formula  space group  case  functional  result
ordered AlSe₀.₅S₀.₅  -  two-dimensional crystal  r2SCAN+D3(BJ)  electron affinity 3.87 eV
ScGaAl₂P₄  P4/mmm  +3% (001) biaxial strain  MACE-MPA-0 (machine-learned potential)  volume 17.8 Å³/atom
Co₆AgNi  P6̄m2  -  PET-OMat-S (machine-learned potential)  shear modulus (Hill average) 73.34 GPa; Young's modulus (Hill average) 192.3 GPa; elastic constant C11 262.0 GPa; elastic constant C12 131.9 GPa; elastic constant C13 103.2 GPa; elastic constant C33 329.9 GPa
NaMg₄Sc  F4̄3m  -2.4% axial strain in the [111] direction  DFT-PBE  density of states within about 0.2 eV of the Fermi level 0.783 states/eV per atom